Task: estimate the optPBE-vdW result for a two-dimensional crystal of MoReS3Se (Cm, monoclinic) (1L nanosheet).
Answer: density of states within about 0.2 eV of the Fermi energy 0.560 states/eV per atom

Task: estimate the GGA-PBEsol result for CdHg6SeTe2S4 (Cm, monoclinic).
Answer: computed band-gap energy 0.00 eV